Calculated properties

Formula, Symmetry, Method, Remark, Energy of formation [eV/atom]
Al6P2As3Sb, Cm, PBE, doubtful: it includes the strain energy of another functional's geometry, -0.4
ordered RuNiGe₀.₅Si₁.₅, "Pm, #6", PW91, -, -0.4
La1 O3 Y1, "P3m1, #156", RPBE, -, -3.3
C1 O8 Si3, "Fmm2, #42", PBEsol, -, -2.3